Calculated properties

compound & symmetry & case & method & remark & result \\
\hline
monolayer MoS$_2$ capped with amorphous SiO$_2$ & - & S atom (bonded to 1 F at 1.57 Å and 3 Mo at 2.33 to 2.34 Å; bonded to the added F; 1.8 Å into the monolayer MoS2 from the interface) at an S vacancy with added 2 F (charge +2; 1.2 Å into the monolayer MoS2 from the interface) in a stack & r²SCAN ΔSCF on HSE06+D3(BJ) geometries & atoms' shifts narrowly missed their lab check; one small model of the interface; a final state kept from drawing electrons into an empty level & core-level S 2p binding-energy shift (relative to the mean line inside the monolayer MoS2 without the defect) 3.76 eV \\
BN & F-43m & O on N's site next to S on N's site, charge 0, atom: S with 4 B at 1.80 to 1.92 Å, part of the defect & PBEsol ΔSCF on r²SCAN geometries & such values missed their lab check, which had only other elements & core-level S 2p binding-energy shift (relative to S on N's site at charge +1) -0.81 eV \\
zinc-blende gallium arsenide & F-43m & C-S pair (C$_\text{As}$–S$_\text{As}$), charge 0, atom: S with 4 Ga at 2.45 to 2.69 Å, part of the defect & r²SCAN ΔSCF & such values missed their lab check, which had only other elements; one k-point can split like atoms by about 0.3 eV & core-level S 2p binding-energy shift (relative to S on As's site at charge +1) -0.38 eV; initial-state part of the S 2p shift (relative to S on As's site at charge +1) -0.38 eV; final-state (screening) part of the S 2p shift (relative to S on As's site at charge +1) 0.00 eV \\
wurtzite GaN & P63mc & Li on Ga's site next to S on N's site, charge -1, atom: S with 1 Li at 2.22 Å and 3 Ga at 2.22 to 2.23 Å, part of the defect & HSE06 ΔSCF on r²SCAN geometries & such values missed their lab check, which had only other elements & core-level S 2p binding-energy shift (relative to S on N's site at charge +1) -1.38 eV \\
baddeleyite-type hafnium oxide & - & Mg-S pair (Mg$_\text{Hf}$–S$_\text{O}$), charge 0, on the O site with 3 Hf at 2.04 to 2.14 Å, atom: S with 1 O at 1.70 Å, 3 Hf at 2.50 to 2.65 Å and 1 Mg at 2.66 Å, part of the defect & r²SCAN ΔSCF & such values missed their lab check, which had only other elements & core-level S 2p binding-energy shift (relative to S on O's site at charge 0) 2.51 eV; initial-state part of the S 2p shift (relative to S on O's site at charge 0) 2.43 eV; final-state (screening) part of the S 2p shift (relative to S on O's site at charge 0) 0.08 eV \\
4H-SiC & P63mc & S on C's site next to Sc on Si's site, 4H polytype, charge +1, on the C site with 4 Si at 1.89 Å and the Si site with 4 C at 1.88 to 1.89 Å, atom: S with 3 Si at 2.17 Å and 1 Sc at 2.46 Å, part of the defect & r²SCAN ΔSCF & such values missed their lab check, which had only other elements & core-level S 2p binding-energy shift (relative to S on C's site at charge +2) -0.85 eV; initial-state part of the S 2p shift (relative to S on C's site at charge +2) -0.90 eV; final-state (screening) part of the S 2p shift (relative to S on C's site at charge +2) 0.05 eV \\
2H-molybdenum disulfide & P6$_3$/mmc & Se-vacancy pair (Se$_\text{S}$–V$_\text{S}$), 2H polytype, at the measured lattice, charge 0, atom: S with 3 Mo at 2.36 to 2.37 Å, 3.2 Å from the defect & HSE06 ΔSCF on r²SCAN geometries & such values missed their lab check, which had only other elements & core-level S 2p binding-energy shift (relative to the perfect crystal) -0.06 eV \\
wurtzite aluminum nitride & - & Ga-S pair (Ga$_\text{Al}$–S$_\text{N}$), charge +1, atom: S with 3 Al at 2.20 to 2.26 Å and 1 Ga at 2.23 Å, part of the defect & HSE06 ΔSCF on r²SCAN geometries & such values missed their lab check, which had only other elements & core-level S 2p binding-energy shift (relative to S on N's site at charge +1) -0.01 eV \\